Computed values

Within GGA-PBEsol, tetragonal scheelite BiO4V is found to have an electron effective mass of 1.05 m_e. Within HSE, InAl6P7 [R3m] (+1% uniaxial strain along [11-20]) is found to have a theoretical band gap of 1.7 eV.